DFT results

At the HSE06 level, the (10-10) surface plane of AuZr3Hf3Sb2 in P-62m (6.7 Å film) shows a density of states within about 0.2 eV of the Fermi level of 1.029 states/eV per atom.
At the PBEsol level, Va_Ag⁰ in AgScLa2 in P4mm (32-atom cell, from the pure elements) shows a defect formation energy of 1.29 eV.
At the PBEsol level, Sn_In (10-fold site) in In9Ir2Ba in P6/mmm (1 in 18) shows a density of states within about 0.4 eV of the Fermi level of 0.321 states/eV per atom.
At the vdW-DF-C09 level, the (001) surface plane of CoCrP in Pnma (9.9 Å film) (remark: doubtful: it includes the strain energy of another functional's geometry) shows a surface energy of 2.87 J/m².
According to MS-PBEl, the (100) surface plane of In3NP2 in Imm2 (7.9 Å film) has an electron affinity of 4.07 eV.
According to r2SCAN, RuOs3Ta12 in I4/mmm has a density of 17.43 g/cm³, a mean distance to the nearest neighbour of 2.788 Å, a lattice constant a of 6.415 Å, a lattice constant c of 13.16 Å, a mean distance from Ru to its 8 nearest neighbours of 2.774 Å and a mean distance from Os to its 8 nearest neighbours of 2.775 Å.
At the HSE06 level, the (101) surface of Au5Ag4Zn in P4/mmm (11.4 Å film) (remark: doubtful: it includes the strain energy of another functional's geometry) shows a surface energy of 0.97 J/m².
According to r2SCAN, the (10-10) surface of Ni5Si in P-62m (14.7 Å film) has a work function of 4.58 eV.
At the LDA level, the (110) surface plane of IrTaSi in Pnma (4.9 Å film) shows a work function of 4.70 eV.
At the PBEsol level, As_Te (site 1 of 7) in W4STe7 in P3m1 (1 in 28) (remark: doubtful) shows a net spin moment of the cell of 0.329 μB and a largest spin moment on one atom of 0.072 μB.
At the HSEsol level, Hf_Zr in BiZrSc in I4/mmm (1 in 10) shows a density of states within about 0.4 eV of the Fermi level of 0.736 states/eV per atom.
At the PBEsol level, Cu4Ag4Pt5Ru in P1 shows a mean distance from Ru to its 12 nearest neighbours of 2.713 Å.